Computed values

## CsSbClF3(101) surface (#121), half a plane of F termination above half a plane of F and F
r2SCAN results
shift of the outer F atoms toward the vacuum, relative to the slab midplane: -0.15 Å

## Y6SbO12(21-34) surface (#148), YO3 termination above Y4SbO6
r2SCAN results
shift of the outer Y atoms toward the vacuum, relative to the slab midplane: -0.17 Å